Computed values

| formula | system | method | remark | avg. bond length (stretching bonds) [Å] |
|---|---|---|---|---|
| α-cristobalite SiO2(101) with a single-silanol density of 4.9 nm⁻² | band of the Si-O stretch of O bonded to Mg and Si (one mode per cell) at the reacting site after the step Mg-O-H* + Hf(NMe2)4 → Mg-O-Hf(NMe2)3* + HNMe2 (earlier: MgCp2 binds at O-H and loses Cp as CpH, then H2O replaces the grafted group's Cp with OH, releasing CpH), computational cell 1.6 nm² in area | rev-vdW-DF2 | the product may have lower forms | 1.583 |